First-principles data

Crystal; Space group; Case; Theory; HSE06 ionization potential of the most stable surface [eV]; HSE06 electron affinity [eV]
orthorhombic PbBaO2; Pbcm; (1 0 0) facet; HSE06, with the vacuum from r2SCAN+rVV10; 5.49; 2.33
InOF; Pbcm; (111) surface; HSE06, with the vacuum from r2SCAN+rVV10; 7.33; 4.51
LuOAt; P4/nmm; (001) surface; HSE06, with the vacuum from r2SCAN+rVV10; 5.78; 2.43
triclinic ZrS2Cl2; P-1; (0 0 1) facet; HSE06, with the vacuum from r2SCAN+rVV10; 6.75; 4.38
YSeF; Pmmn; (001) surface; HSE06, with the vacuum from r2SCAN+rVV10; 5.39; 2.50
monoclinic WBa2S4Cl2; C2; (2 0 1) facet; HSE06, with the vacuum from r2SCAN+rVV10; 6.38; 3.94
3R-ScAgO2; -; (01-12) facet; HSE06, with the vacuum from r2SCAN; 6.15; 2.61
monoclinic Ga2S3; Cc; (010) surface; HSE06, with the vacuum from r2SCAN+rVV10; 6.63; 3.65